DFT results

Task: estimate the ωB97M-V/SMD//B3LYP-D4 result for the aqueous oxidation of the Ge-Ge bond of Ge(SiH3)2(OH)-GeH3 (a cluster model of SiGe) by HO2⁻ (3 further explicit waters, etchant at 1 mol/L, one-step oxidation) (remark: this method missed its lab check).
Answer: ΔG of the reactant complex vs. separated reactants (25 °C) 12.4 kJ/mol, Gibbs energy of the transition state relative to the separated reactants (2 Ge-O bonds form, Ge-Ge breaks, O-O breaks and H transfer, 25 °C) 79.6 kJ/mol and Gibbs free energy change from the separated reactants to the product complex at 25 °C -344.5 kJ/mol

Task: estimate the PBEsol + non-self-consistent spin-orbit coupling on rescaled r2SCAN geometries result for ruthenium (Ru) (#194) (remark: not checked against measurements).
Answer: bulk Sharvin conductance per unit area in the [1-100] direction at room temperature 1.41 ×10¹⁵ S/m²

Q: What does HSE06 on r2SCAN geometries give for an O vacancy (charge +1; the missing O was bonded to 1 In, 1 Ga and 2 Zn; nearest metals Zn at 1.8 Å, Zn at 1.8 Å, In at 2.6 Å, Ga at 2.9 Å and Zn at 3.5 Å) in amorphous phase of In-Ga-Zn-O with 5:1:6 cation stoichiometry (remark: not checked against measurements; a learned potential made the glass; it may ionize in a larger cell; this form is never the stable one in HSE06)?
A: The root-mean-square width of the entire electron spin resonance spectrum arising from indium, gallium and hydrogen hyperfine interactions is 16.1 mT, the RMS field spread σB of the whole In, Ga and H EPR hyperfine pattern about its center of gravity (largest single-nucleus contribution excluded) is 14.0 mT and the effective fraction of the ~160-atom cell over which the spin is delocalised (participation ratio) is 0.060.

Q: What does HSE06 on r2SCAN geometries give for a Zn atom (bonded to 4 O; 3.84 Å from the defect) at an O vacancy (charge 0; the missing O was bonded to 2 In, 1 Ga and 1 Zn; nearest metals Ga at 1.6 Å, In at 1.9 Å, Zn at 2.0 Å, In at 2.3 Å and In at 3.6 Å) in amorphous InGaZnO4 generated with a cooling rate of 270 K/ps (remark: such values missed their lab check; a learned potential made the glass)?
A: The nuclear quadrupole coupling constant C_Q of ⁶⁷Zn is 24.7 MHz.

Task: estimate the r2SCAN meta-GGA result for an O atom (bonded to 1 In and 3 Zn at 1.96 to 2.20 Å) in amorphous phase of In-Ga-Zn-O with 4:2:3 cation stoichiometry (defect-free, quenched sample 5) (remark: such values missed their lab check; a learned potential made the glass).
Answer: C_Q (e²qQ/h) of ¹⁷O 1.45 MHz and asymmetry parameter of the nuclear quadrupole interaction 0.89

Task: estimate the HSE06-D3(BJ)//r2SCAN+rVV10 result for the reaction Cu* + Hhfac(g) → Cu(hfac)* + H* (on O) at a top Cu atom (originally bonded to 3 O) on bare CuO(111) (1.39 nm² cell) (remark: not checked against measurements; r2SCAN+rVV10 distorts this crystal's cell).
Answer: reaction energy of the ligand's uptake -2.31 eV

Q: What does ωB97X-D3(BJ) give for gaseous MgH(NHMe) (name: hydrido(methylamido)magnesium)?
A: The Hirshfeld atomic charge of Mg is 0.61 e, the Hirshfeld charge on the terminal H atom bonded to the central Mg is -0.25 e and the Hirshfeld charge on the methylamido ligand is -0.36 e.

Q: What does harmonic transition-state theory on rev-vdW-DF2 give for the elementary step SiBr2I2* + * → SiBr2I* + I* on NbSi2(10-12) with Si termination (remark: this method missed its lab check on barriers)?
A: The log10 k_fwd (s⁻¹) at 200 °C is 12.8, the log10 k_fwd (s⁻¹) at 300 °C is 12.7, the log10 k_fwd (s⁻¹) at 400 °C is 12.7, the log10 kb (s⁻¹ per site, unit coverages) at 300 °C is -2.1 and the log10 of the fraction of gas-phase collisions with the surface that lead to reaction at 300 °C is 0.0.